According to r2SCAN+rVV10, Na₃La₃PaS₈ (space group R3̄m) has an abs(m_spin) on Pa (SOC) of 0.80 μB and a total spin magnetic moment with spin-orbit coupling of 0.93 μB per formula unit. According to r2SCAN+rVV10, Ba8RhP3I4 (space group R-3m) has a Ba–Rh nearest-neighbor distance of 3.11 Å, a Ba–P nearest-neighbor distance of 3.17 Å and a Ba–I nearest-neighbor distance of 3.65 Å. According to r2SCAN+U+rVV10 shifted to the HSE06 gap, KNa₂VBr₆ (space group R3) has a direct absorption edge (α = 1 μm⁻¹) of 2.87 eV, a computed absorption onset energy minus bandgap of 0.13 eV, a direct absorption edge (α = 10 μm⁻¹) of 4.67 eV, an optical absorption coefficient for vertical transitions at a wavelength of 589 nm of 0.00 per μm and a maximum theoretical PV efficiency for a 0.5-micrometer-thick absorber (direct absorption only) of 5.3 %. According to r2SCAN+rVV10, Mg₄TeSe₂S (space group P4̄m2) has a bulk modulus of 49 GPa. At the r2SCAN level, Ti₃RhSi₃ (space group Cmcm) shows a Ti 3d orbital occupancy per atom of 3.0, a centroid of the occupied Ti 3d PDOS (E_F = 0) of -1.80 eV, a Rh 4d orbital occupancy per atom of 8.4, a centroid of the occupied Rh 4d PDOS (E_F = 0) of -3.50 eV, a Si 3p orbital occupancy per atom of 3.0 and a centroid of the occupied Si 3p PDOS (E_F = 0) of -3.93 eV. At the r2SCAN level, CoNi₂ (space group P2₁/m) shows an elastic tensor component C46 of 1.3 GPa. At the r2SCAN level, Y₄Cu₂AuZn (space group R3̄m) shows a ρ × λ (worst axis) of 15.5 ×10⁻¹⁶ Ω m². According to r2SCAN, TiCu₈Zn₂ (space group C2/m) has a V_zz at the Ti nucleus of -1.84 ×10²¹ V/m², an EFG asymmetry (Ti) of 0.88, an absolute value of eQV_zz/h at the titanium nucleus of 11.0 MHz, a highest-frequency Ti NQR line of 2.17 MHz, a V_zz at the Zn nucleus of -0.93 ×10²¹ V/m² and an EFG asymmetry (Zn) of 0.96. At the r2SCAN shifted to the HSE06 gap level, Rb₂Si₂O₅ (space group C2/c) shows a refractive index in the long-wavelength limit of 1.53, a high-frequency relative permittivity of 2.35, an index of refraction at 589 nm of 1.54, a long-wavelength Δn of 0.010, a Δn(589 nm) of 0.010 and an Abbe number V_d of 69. According to r2SCAN, MgPtAu (space group Cm) has an elastic tensor component C44 of 77.4 GPa, an elastic tensor component C55 of 52.4 GPa, an elastic tensor component C66 of 67.6 GPa, an elastic tensor component C15 of 18.7 GPa, an elastic tensor component C25 of 5.1 GPa and an elastic tensor component C35 of -18.5 GPa. According to r2SCAN, SrMg₂Ag₂Sn₂ (space group R3̄m) has an average Bader charge of Sr of 1.40 e, an average Bader charge of Mg of 1.53 e, an average Bader charge of Ag of -0.91 e and an average Bader charge of Sn of -1.32 e. According to HSE06, NaYb(SO₄)F (space group C2/c) has a computed direct band gap of 1.90 eV, a computed E_gap with SO coupling of 1.29 eV and a computed minimum direct band gap with spin-orbit coupling of 1.29 eV.